DFT results

CaMo₂O₅ (P2₁/m, No. 11) by r2SCAN => minimum first-shell coordination distance d_min of Ca 2.388 Å, longest Ca–neighbour distance in the first coordination sphere 2.414 Å
Ba₂Ca₂Au₄As₃P (Cm, No. 8) by r2SCAN => minimum first-shell coordination distance d_min of Ca 3.097 Å, longest Ca–neighbour distance in the first coordination sphere 3.273 Å